Compound  Case  Theory  Remark  RA_doped − RA_clean [fΩ m²]  Area-normalized resistance [fΩ m²]  R̄ [%]  Area-normalised Landauer conductance, G/A [×10¹⁵ S/m²]
fcc Cu Σ11 (113)[1-10] symmetric tilt GB with Ta at the boundary  taking the place of copper atoms, 4.72 solute atoms per square nanometre  LAK + Landauer transport  the same calculation in r2SCAN missed its lab check on pure metals' clean boundaries; may not be converged  0.87  0.937  51.5  0.5495
symmetric Σ7 (321)[-111] tilt grain boundary in RuAl (CsCl structure) decorated with Si on Al sites  1.0 solutes per nm² of boundary  LAK + Landauer transport  the same calculation in r2SCAN missed its lab check on pure metals' clean boundaries; may not be converged  -0.030  1.15  61.0  0.5314
Ta at the (10-11)[1-210] symmetric tilt grain boundary in hcp Ru  substituting for Ru, 1.52 solute atoms per nm²  LAK + Landauer transport  the same calculation in r2SCAN missed its lab check on pure metals' clean boundaries; may not be converged  0.077  0.365  37.3  1.021
Ta at the Σ13 (431) symmetric tilt boundary with a [-111] tilt axis in bcc molybdenum  taking the place of molybdenum atoms, 3.95 solute atoms per square nanometre  PBEsol + Landauer transport  the same calculation in r2SCAN missed its lab check on pure metals' clean boundaries; may not be converged  -0.002  0.768  48.5  0.6309
Al at the Σ9 (221)[1-10] symmetric tilt grain boundary in fcc Rh  substituting for Rh, 2.31 solute atoms per nm²  r2SCAN + Landauer transport  this method missed its lab check on pure metals' clean boundaries; may not be converged  0.123  0.527  54.3  1.030
Zn-for-Ni substitution at the (110) twin boundary of MnP-structure NiSi  2.94 solutes per nm² of boundary  PBEsol + Landauer transport  the same calculation in r2SCAN missed its lab check on pure metals' clean boundaries; the solute changed the boundary's structure; may not be converged  -0.020  1.12  40.9  0.3640
copper-containing Σ = 3 (111)[1-10] symmetrical tilt (coherent twin) boundary in face-centred cubic Ir  taking the place of iridium atoms, 5.21 solute atoms per square nanometre  r2SCAN + Landauer transport  this method missed its lab check on pure metals' clean boundaries; may not be converged  0.398  0.496  48.5  0.9767
Mo_Ni substitution at the Σ3 (112)[1-10] STGB in CsCl-type NiAl  1.24 solutes per nm² of boundary  r2SCAN + Landauer transport  this method missed its lab check on pure metals' clean boundaries; may not be converged  0.323  0.614  39.1  0.6371